| Formula | Space group | Case | Functional | Remark | Result |
|---|---|---|---|---|---|
| cubic Al1 Os1 | #221 | Os diffusion via vacancies, self-diffusion, rich limits set by the pure elements or spontaneous vacancies, ignoring other compounds | optB86b-vdW on r2SCAN geometries | the same calculation in r2SCAN missed its lab check; an upper bound; diffusion in real samples may be far faster | activation energy for diffusion including vacancy formation in the osmium-rich limit 4.15 eV; activation energy for diffusion including vacancy formation in the aluminum-rich limit 3.41 eV |
| tetragonal dititanium nitride (Ti2N) | #136 | Pd diffusion by exchange with a vacancy, on Ti's site, paired with a vacancy of Ti, rich limits set by the pure elements or spontaneous vacancies, ignoring other compounds | r2SCAN | this method missed its lab check; diffusion in real samples may be far faster | activation energy for diffusion including vacancy formation in the titanium-rich limit 5.62 eV; activation energy for diffusion including vacancy formation in the nitrogen-rich limit 3.41 eV |
| cubic Al1 Sc1 | #221 | Re diffusion by exchange with a vacancy, on Al's site, paired with a vacancy of Al, rich limits set by the pure elements or spontaneous vacancies, ignoring other compounds | PBEsol on r2SCAN geometries | the same calculation in r2SCAN missed its lab check; diffusion in real samples may be far faster | activation energy for diffusion including vacancy formation in the scandium-rich limit 3.50 eV; activation energy for diffusion including vacancy formation in the aluminum-rich limit 4.44 eV |
| hexagonal vanadium aluminum carbide (V2AlC) | #194 | Sn diffusion by exchange with a vacancy, on Al's site, paired with a vacancy of Al | r2SCAN | this method missed its lab check; diffusion in real samples may be far faster | Q with thermal equilibrium vacancies (relative to bulk Al) 3.45 eV |
| trigonal Al3 Ni2 | #164 | Be diffusion by exchange with a vacancy, on Al's site, paired with a vacancy of Al, rich limits set by the pure elements or spontaneous vacancies, ignoring other compounds | r2SCAN | this method missed its lab check; an upper bound; diffusion in real samples may be far faster | activation energy for diffusion including vacancy formation in the nickel-rich limit 3.25 eV; activation energy for diffusion including vacancy formation in the aluminum-rich limit 4.32 eV |
| trigonal ditantalum nitride (Ta2N) | #162 | vanadium diffusion by exchange with a vacancy, on Ta's site, paired with a vacancy of Ta, rich limits set by the pure elements or spontaneous vacancies, ignoring other compounds | r2SCAN | this method missed its lab check; diffusion in real samples may be far faster | activation energy for diffusion including vacancy formation in the tantalum-rich limit 5.94 eV; activation energy for diffusion including vacancy formation in the nitrogen-rich limit 4.39 eV |
| Al3Sc | Pm-3m | Cd migration by the vacancy mechanism, on Al's site, paired with a vacancy of Al, rich limits set by the pure elements or spontaneous vacancies, ignoring other compounds | RPBE on r2SCAN geometries | the same calculation in r2SCAN missed its lab check; diffusion in real samples may be far faster | activation energy for diffusion including vacancy formation in the aluminum-rich limit 2.25 eV; activation energy for diffusion including vacancy formation in the scandium-rich limit 1.67 eV |
| HfC | Fm-3m | Fe migration by the vacancy mechanism, on Hf's site, paired with a vacancy of Hf, rich limits set by the pure elements or spontaneous vacancies, ignoring other compounds | PBEsol on r2SCAN geometries | the same calculation in r2SCAN missed its lab check; a lower path may be missing; diffusion in real samples may be far faster | activation energy for diffusion including vacancy formation in the hafnium-rich limit 11.28 eV; activation energy for diffusion including vacancy formation in the carbon-rich limit 10.06 eV |
| hexagonal tantalum nitride (TaN) | #187 | Rh diffusion by exchange with a vacancy, on N's site, paired with a vacancy of N, rich limits set by the pure elements or spontaneous vacancies, ignoring other compounds | RPBE on r2SCAN geometries | the same calculation in r2SCAN missed its lab check; diffusion in real samples may be far faster | activation energy for diffusion including vacancy formation in the tantalum-rich limit 4.95 eV; activation energy for diffusion including vacancy formation in the nitrogen-rich limit 6.84 eV |
| cubic cobalt disilicide (CoSi2) | #225 | Cd diffusion by exchange with a vacancy, on Si's site, paired with a vacancy of Si, rich limits set by the pure elements or spontaneous vacancies, ignoring other compounds | r2SCAN | this method missed its lab check; a structure wasn't relaxed in its final electronic state; diffusion in real samples may be far faster | activation energy for diffusion including vacancy formation in the cobalt-rich limit 2.58 eV; activation energy for diffusion including vacancy formation in the silicon-rich limit 3.20 eV |
| cubic Al1 Mo3 | #223 | Cr diffusion by exchange with a vacancy, on Mo's site, paired with a vacancy of Mo, rich limits set by the pure elements or spontaneous vacancies, ignoring other compounds | PBEsol on r2SCAN geometries | the same calculation in r2SCAN missed its lab check; an upper bound; diffusion in real samples may be far faster | activation energy for diffusion including vacancy formation in the molybdenum-rich limit 6.46 eV; activation energy for diffusion including vacancy formation in the aluminum-rich limit 6.14 eV |
| hexagonal molybdenum phosphide (MoP) | #187 | Ca diffusion by exchange with a vacancy, on Mo's site, paired with a vacancy of Mo, rich limits set by the pure elements or spontaneous vacancies, ignoring other compounds | optB86b-vdW on r2SCAN geometries | the same calculation in r2SCAN missed its lab check; a structure wasn't relaxed in its final electronic state; diffusion in real samples may be far faster | activation energy for diffusion including vacancy formation in the molybdenum-rich limit 5.92 eV; activation energy for diffusion including vacancy formation in the phosphorus-rich limit 4.55 eV |
| hexagonal vanadium nitride (VN) | #187 | Ag diffusion by exchange with a vacancy, on V's site, paired with a vacancy of V, rich limits set by the pure elements or spontaneous vacancies, ignoring other compounds | RPBE on r2SCAN geometries | the same calculation in r2SCAN missed its lab check; a structure wasn't relaxed in its final electronic state; diffusion in real samples may be far faster | activation energy for diffusion including vacancy formation in the vanadium-rich limit 6.21 eV; activation energy for diffusion including vacancy formation in the nitrogen-rich limit 4.26 eV |
| tetragonal C1 N1 Ti2 | #141 | diffusion of Ti-site Sc via Ti vacancies, an ordered alloy | r2SCAN | this method missed its lab check; diffusion in real samples may be far faster | Q with thermal equilibrium vacancies (relative to bulk Ti) 10.17 eV |
| hexagonal niobium nitride (NbN) | #187 | Sc diffusion by exchange with a vacancy, on Nb's site, paired with a vacancy of Nb, rich limits set by the pure elements or spontaneous vacancies, ignoring other compounds | r2SCAN | this method missed its lab check; diffusion in real samples may be far faster | activation energy for diffusion including vacancy formation in the niobium-rich limit 6.20 eV; activation energy for diffusion including vacancy formation in the nitrogen-rich limit 3.54 eV |
| cubic rhodium aluminide (RhAl) | #221 | Co diffusion by exchange with a vacancy, on Al's site, paired with a vacancy of Al, rich limits set by the pure elements or spontaneous vacancies, ignoring other compounds | r2SCAN | this method missed its lab check; diffusion in real samples may be far faster | activation energy for diffusion including vacancy formation in the rhodium-rich limit 2.58 eV; activation energy for diffusion including vacancy formation in the aluminum-rich limit 4.37 eV |
| hexagonal tantalum disilicide (TaSi2) | #180 | Nb diffusion by exchange with a vacancy, on Ta's site, paired with a vacancy of Ta, rich limits set by the pure elements or spontaneous vacancies, ignoring other compounds | RPBE on r2SCAN geometries | the same calculation in r2SCAN missed its lab check; an upper bound; diffusion in real samples may be far faster | activation energy for diffusion including vacancy formation in the tantalum-rich limit 8.27 eV; activation energy for diffusion including vacancy formation in the silicon-rich limit 6.94 eV |
| cubic nickel disilicide (NiSi2) | #225 | Fe diffusion by exchange with a vacancy, on Ni's site, paired with a vacancy of Ni, rich limits set by the pure elements or spontaneous vacancies, ignoring other compounds | PBEsol on r2SCAN geometries | the same calculation in r2SCAN missed its lab check; diffusion in real samples may be far faster | activation energy for diffusion including vacancy formation in the nickel-rich limit 6.90 eV; activation energy for diffusion including vacancy formation in the silicon-rich limit 5.55 eV |